First-principles data

TaNi2Cu (space group I4/mmm)
functional: DFT-LDA
heat of formation: -0.2 eV per atom

NbZn2Ga (space group P4/mmm)
functional: r2SCAN meta-GGA
heat of formation: -0.3 eV per atom

tetragonal CuV2Si (space group P4/mmm, no. 123)
functional: HSE06 hybrid DFT
heat of formation: -0.3 eV per atom

rhombohedral Al2Ga2BN5 (space group R3m, no. 160)
functional: DFT-LDA
heat of formation: -1.1 eV per atom

PdIn2 (space group Fm-3m)
functional: DFT-LDA
heat of formation: -0.4 eV per atom

hexagonal Ni3Ru3Ge2Si (space group P-62m, no. 189)
functional: GGA-PBEsol
heat of formation: -0.4 eV per atom

tetragonal Zn4RuTi3 (space group P4/mmm, no. 123)
functional: OFR2
remark: doubtful: it includes the strain energy of another functional's geometry
heat of formation: -0.3 eV per atom

HgSbO2I (space group P21/m)
functional: r²SCAN+rVV10
heat of formation: -1.0 eV per atom

tetragonal Pd2ZrHf3 (space group P4mm, no. 99)
functional: mBEEF
heat of formation: -0.6 eV per atom

tetragonal PdMg5 (space group P4/mmm, no. 123)
functional: SCAN
heat of formation: -0.3 eV per atom

Zr2SnS2Se4 (space group P3m1)
functional: rev-vdW-DF2
heat of formation: -1.1 eV per atom

monoclinic TlGaPBi (space group Cc, no. 9)
functional: GGA-PBEsol
heat of formation: 0.1 eV per atom

tetragonal Al2ZnNiSr (space group I4mm, no. 107)
functional: r2SCAN meta-GGA
heat of formation: -0.3 eV per atom

trigonal GaIn3P2As2 (space group P3m1, no. 156)
functional: GGA-PBEsol
heat of formation: -0.2 eV per atom

orthorhombic AuLiPd2Sc2 (space group Amm2, no. 38)
functional: HSE06 hybrid DFT
heat of formation: -0.8 eV per atom

tetragonal Pd2La2PSbO2 (space group P4mm, no. 99)
functional: GGA-PBEsol
heat of formation: -1.9 eV per atom

orthorhombic Mg2CaSe3 (space group Immm, no. 71)
functional: HSE06 hybrid DFT
heat of formation: -1.6 eV per atom

cubic BiRhSe (space group P213, no. 198)
functional: r²SCAN+SOC
heat of formation: -0.4 eV per atom

rhombohedral Zn2Mg2SSe3 (space group R3m, no. 160)
functional: GGA-PBEsol
heat of formation: -0.9 eV per atom

trigonal ZrLiCsF6 (space group P312, no. 149)
functional: GGA-PBEsol
heat of formation: -3.4 eV per atom

orthorhombic PdTi3 (space group Cmcm, no. 63)
functional: GGA-PBEsol
heat of formation: -0.3 eV per atom

monoclinic Mo2Nb2CN3 (space group P2/m, no. 10)
functional: HSE06 hybrid DFT
remark: doubtful: it includes the strain energy of another functional's geometry
heat of formation: -0.7 eV per atom

monoclinic Al5Sb3As2 (space group Cm, no. 8)
functional: r2SCAN meta-GGA
heat of formation: -0.4 eV per atom

Zr4AlGa (space group I422)
functional: SCAN
remark: doubtful: it includes the strain energy of another functional's geometry
heat of formation: -0.5 eV per atom

orthorhombic ZnPtYLa (space group Amm2, no. 38)
functional: optPBE-vdW
heat of formation: -0.8 eV per atom

tetragonal Ag2TiSb (space group P4/mmm, no. 123)
functional: GGA-PBEsol
heat of formation: -0.1 eV per atom

hexagonal MoWS4 (space group P-6m2, no. 187)
functional: DFT-LDA
remark: doubtful: it includes the strain energy of another functional's geometry
heat of formation: -1.1 eV per atom

hexagonal TiSiO4 (space group P63mc, no. 186)
functional: optPBE-vdW
heat of formation: -3.0 eV per atom

cubic SnIn7Pt4 (space group P-43m, no. 215)
functional: GGA-PBEsol
heat of formation: -0.5 eV per atom

tetragonal GaZnTi2 (space group I4/mmm, no. 139)
functional: mBEEF
heat of formation: -0.4 eV per atom

monoclinic Mo5W3 (space group C2, no. 5)
functional: HSE06 hybrid DFT
heat of formation: 0.0 eV per atom

KLa2F7 (space group Cmmm)
functional: r2SCAN meta-GGA
heat of formation: -4.1 eV per atom